1. CdHg5S3Se3 (Cm, No. 8): r2SCAN energy of mixing from Hg2SSe and Cd2SSe in the R3m structure 5.249 meV/atom